First-principles data

Compound	Symmetry	Functional	Remark	Result
BL LiOH	-	r²SCAN+rVV10	-	work of separation 0.303 J/m²; shear stiffness 6.02 GPa/nm; gap between the layers' outermost nuclei 0.581 Å
CsK3Ge9	I4mm, tetragonal	r²SCANh	-	formation energy -0.14 eV/atom
Fm-3m RbCl(100) on R-3m TlSbTe2(10-14)	-	r²SCAN+rVV10 with HSE06 band edges	-	valence offset (film less substrate) -3.48 eV; conduction offset (film less substrate) 2.70 eV
Ir3Ni on amorphous ZrO2	-	r²SCAN with HSE06 band edges	a learned potential made the glass; doubtful	hole barrier 3.14 eV
Al0.4375Ga0.5625N/Al0.625Ga0.375N on AlN(0001)	-	HSE06 with spin–orbit coupling	this method failed a lab check: barrier for holes	hole barrier from the first layer into the second 0.154 eV
CuGaS2(110) [I-42d] grown on Cu2GeS3(010) [Cc]	-	r²SCAN+rVV10	-	work of separation 1.34 J/m²; shortest distance across 2.25 Å; interface dipole -0.335 eV
vertical PbI2/BiOBr heterostructure of monolayers	-	r²SCAN+rVV10 with HSE06 band edges	-	electron barrier from the lower sheet into the upper 0.601 eV
Pd(001)/HfO2(001) (baddeleyite structure)	-	r²SCAN+rVV10	-	spacing 1.60 Å